Computed values

| compound | symmetry | theory | remark | ω_max(Γ) [cm⁻¹] |
|---|---|---|---|---|
| B2NAs | R3m, no. 160 | DFT (r2SCAN) | without LO-TO splitting | 1093 |
| Zn2CdZr | F-43m, no. 216 | PET-OMAD-S (machine-learned potential) | without LO-TO splitting | 194 |